DFT results

Q: What does r2SCAN+rVV10 with HSE06's edges give for intermetallic ScCu$_2$ (I4/mmm)?
A: The n-type Schottky barrier height on GaN(10$\bar{1}$0) (r2SCAN+rVV10 with HSE06 band edges) is 0.76 eV and the Φ$_{Bp}$ at the GaN(10$\bar{1}$0) interface (r2SCAN+rVV10, HSE06 band edges) is 2.49 eV.

Q: What does r2SCAN+rVV10 with HSE06's edges give for CrGe2 (I4/mmm) (partner: GaN(10-10), face: (0 0 1))?
A: The n-type Schottky barrier height on GaN(10$\bar{1}$0) (r2SCAN+rVV10 with HSE06 band edges) is 1.15 eV and the Φ$_{Bp}$ at the GaN(10$\bar{1}$0) interface (r2SCAN+rVV10, HSE06 band edges) is 2.10 eV.